First-principles data

Q: What does r2SCAN+rVV10 give for a pseudomorphic Nb film on Ti(0001) (overlayer coverage Θ = 1 monolayer) (remark: the slab's magnetism may be an artefact)?
A: The work function is 4.90 eV, the shortest distance from the first layer to substrate Ti is 2.73 Å, the magnitude of the top layer's Hirshfeld spin moment per atom is 0.00 μB and the top layer's d-band centre relative to the Fermi level is 0.96 eV.

Q: What does rev-vdW-DF2 give for an adlayer of CO on Al/Sc-terminated Al3Sc(111) (1.16 nm² cell)?
A: The work function (3.4 per nm²) is 5.17 eV, the mean Bader charge per adsorbate (3.4 per nm²) is -0.34 e, the work function (5.2 per nm²) is 5.47 eV, the mean Bader charge per adsorbate (5.2 per nm²) is -0.49 e, the work function (6.9 per nm²) is 5.66 eV and the mean Bader charge per adsorbate (6.9 per nm²) is -0.53 e.

Q: What does r2SCAN give for an unsupported 0.99-nm-thick nanosheet with (0001) faces, made of hexagonal WC (space group P-6m2, #187) (7 atomic planes thick, tungsten outermost on each side) (remark: this method missed its lab check on elements' work functions)?
A: The work function is 5.08 eV.

Q: What does r2SCAN+rVV10 give for pseudomorphic Mo on V(110) (1 monolayer) (remark: the slab's magnetism may be an artefact)?
A: The work function is 4.85 eV, the shortest distance from the first layer to substrate V is 2.62 Å, the Bader charge per atom of the first layer is -0.31 e, the magnitude of the top layer's Hirshfeld spin moment per atom is 0.00 μB and the top layer's d-band centre relative to the Fermi level is -0.05 eV.

Task: estimate the PBEsol result for a freestanding nanowire (growth direction [111], diameter 0.44 nm) of cubic Pt (space group Fm-3m, #225) (periodic cell containing 7 atoms) (remark: this method missed its lab check on elements' work functions).
Answer: work function 5.18 eV

Q: What does rev-vdW-DF2 give for an adlayer of SiCl on Si-terminated TaSi2(10-12) (1.53 nm² cell)?
A: The work function (0.7 per nm²) is 5.04 eV, the mean Bader charge per adsorbate (0.7 per nm²) is -0.33 e, the work function (2.6 per nm²) is 5.17 eV, the mean Bader charge per adsorbate (2.6 per nm²) is -0.27 e, the work function (3.9 per nm²) is 5.27 eV and the mean Bader charge per adsorbate (3.9 per nm²) is -0.27 e.

Q: What does r2SCAN on rescaled PBEsol geometries give for an unsupported 0.2-nm-thick nanosheet with (0001) faces, made of hexagonal Co (space group P63/mmc, #194) (1-atom-thick layer) (remark: this method missed its lab check on elements' work functions)?
A: The work function is 4.42 eV.

Task: estimate the r2SCAN+rVV10 result for pseudomorphic Ti on bare θ-TaN(0001), ending in Ta (1 monolayer) (remark: the slab's magnetism may be an artefact).
Answer: work function 4.04 eV, shortest distance from the first layer to substrate Ta 2.77 Å, Bader charge per atom of the first layer 0.39 e, magnitude of the top layer's Hirshfeld spin moment per atom 1.64 μB and top layer's d-band centre relative to the Fermi level 1.34 eV

Q: What does r2SCAN+rVV10 give for a lone Al atom on a free-standing graphene membrane with a divacancy, 4 of its perimeter carbon atoms being replaced by N (adsorption site, 70-atom periodic sheet)?
A: The work function (on the atom's side) is 3.63 eV.

Task: estimate the RPBE on rescaled r2SCAN geometries result for an unsupported 0.66-nm-thick nanosheet with (111) faces, made of cubic Rh (space group Fm-3m, #225) (3 atomic planes, ordered array of 8 F adatoms per nm² on the upper surface) (remark: this method missed its lab check on elements' work functions).
Answer: work function (mean of the top and bottom faces) 5.69 eV

Task: estimate the r2SCAN+rVV10 result for a pseudomorphic V film on Pd(100) (3 ML) (remark: the slab's magnetism may be an artefact).
Answer: work function 3.70 eV, shortest distance from the first layer to substrate Pd 2.61 Å, Bader charge per atom of the first layer 0.46 e, magnitude of the top layer's Hirshfeld spin moment per atom 1.56 μB and top layer's d-band centre relative to the Fermi level 0.74 eV

Task: estimate the rev-vdW-DF2 result for a layer of CO adsorbed on the (001) face of beta-Mo2N terminated by both molybdenum and nitrogen (surface cell area 1.08 nm²) (remark: the surface itself rearranges; at best metastable in rev-vdW-DF2).
Answer: work function (14.8 per nm²) 5.98 eV and mean Bader charge per adsorbate (14.8 per nm²) -0.48 e

Task: estimate the r2SCAN+rVV10 result for a pseudomorphic Mo film on Au(100) (2 ML).
Answer: work function 4.38 eV, shortest distance from the first layer to substrate Au 2.85 Å, Bader charge per atom of the first layer 0.44 e, magnitude of the top layer's Hirshfeld spin moment per atom 0.00 μB and top layer's d-band centre relative to the Fermi level -0.20 eV

Task: estimate the rev-vdW-DF2 result for CH3O(ads) on tetragonal MoSi2(112), Si termination (surface cell area 1.24 nm²) (remark: the surface itself rearranges; at best metastable in rev-vdW-DF2; may be far too high, as forms that rebuild the surface were set aside).
Answer: work function (12.1 per nm²) 2.73 eV and mean Bader charge per adsorbate (12.1 per nm²) -0.81 e

Task: estimate the rev-vdW-DF2 result for an adlayer of NH3 on Cu(111) (0.9 nm² cell).
Answer: work function (4.4 per nm²) 2.70 eV, mean Bader charge per adsorbate (4.4 per nm²) 0.00 e, work function (6.7 per nm²) 2.60 eV and mean Bader charge per adsorbate (6.7 per nm²) -0.05 e

Task: estimate the r2SCAN+rVV10 result for a pseudomorphic Fe film on Co(0001) (overlayer coverage Θ = 1 monolayer).
Answer: work function 5.13 eV, shortest distance from the first layer to substrate Co 2.42 Å, Bader charge per atom of the first layer 0.05 e, magnitude of the top layer's Hirshfeld spin moment per atom 2.80 μB and top layer's d-band centre relative to the Fermi level -1.19 eV